Calculated properties

## BaZnO2 [P3121], carriers: electrons
PBEsol, with HSE06's band energies results
mobility of electrons along the most favourable axis, calculated with full matrix elements: 72 cm²/Vs
μ_n in the basal plane of a hexagonal, trigonal or tetragonal structure: 61 cm²/Vs
c-axis electron mobility (tetragonal, trigonal or hexagonal): 72 cm²/Vs
electron weighted mobility μ_w (mobility × DOS mass^(3/2)): 16 cm²/Vs
electron momentum relaxation time: 15 fs
magnitude of the Seebeck coefficient at an electron concentration of 10¹⁸ cm⁻³ in that model: 330 μV/K

## trigonal Rb2ScInO4 [P-3m1], carriers: electrons
PBEsol, with HSE06's band energies results
mobility of electrons along the most favourable axis, calculated with full matrix elements: 78 cm²/Vs
μ_n in the basal plane of a hexagonal, trigonal or tetragonal structure: 78 cm²/Vs
c-axis electron mobility (tetragonal, trigonal or hexagonal): 25 cm²/Vs
electron weighted mobility μ_w (mobility × DOS mass^(3/2)): 23 cm²/Vs
electron momentum relaxation time: 17 fs
n-type density-of-states effective mass from HSE06 bands: 0.52 m_e

## BeNH [P4/nmm], carriers: electrons
PBEsol, with HSE06's band energies results
mobility of electrons along the most favourable axis, calculated with full matrix elements: 640 cm²/Vs
μ_n in the basal plane of a hexagonal, trigonal or tetragonal structure: 640 cm²/Vs
c-axis electron mobility (tetragonal, trigonal or hexagonal): 200 cm²/Vs
electron weighted mobility μ_w (mobility × DOS mass^(3/2)): 200 cm²/Vs
electron momentum relaxation time: 150 fs
magnitude of the Seebeck coefficient at an electron concentration of 10¹⁸ cm⁻³ in that model: 370 μV/K

## rhombohedral K3TlF4 [R3m], carriers: electrons
PBEsol, with HSE06's band energies results
mobility of electrons along the most favourable axis, calculated with full matrix elements: 2 cm²/Vs
μ_n in the basal plane of a hexagonal, trigonal or tetragonal structure: 2 cm²/Vs
c-axis electron mobility (tetragonal, trigonal or hexagonal): 2 cm²/Vs
electron weighted mobility μ_w (mobility × DOS mass^(3/2)): 8 cm²/Vs
electron momentum relaxation time: 3 fs
relative contribution of acoustic phonons to the electron resistivity: 0.0 %

## 2H-LiNbS2, carriers: electrons
PBEsol, with HSE06's band energies results
mobility of electrons along the most favourable axis, calculated with full matrix elements: 170 cm²/Vs
μ_n in the basal plane of a hexagonal, trigonal or tetragonal structure: 130 cm²/Vs
c-axis electron mobility (tetragonal, trigonal or hexagonal): 170 cm²/Vs
electron weighted mobility μ_w: 370 cm²/Vs
electron momentum relaxation time: 47 fs
magnitude of the Seebeck coefficient at an electron concentration of 10¹⁸ cm⁻³ in that model: 510 μV/K

## CuBS2 [I-42d], carriers: electrons
PBEsol, with HSE06's band energies results
mobility of electrons along the most favourable axis, calculated with full matrix elements: 940 cm²/Vs
μ_n in the basal plane of a hexagonal, trigonal or tetragonal structure: 940 cm²/Vs
μ_n (∥ c): 530 cm²/Vs
electron weighted mobility μ_w (mobility × DOS mass^(3/2)): 230 cm²/Vs
electron momentum relaxation time: 200 fs
magnitude of the Seebeck coefficient at an electron concentration of 10¹⁸ cm⁻³ in that model: 340 μV/K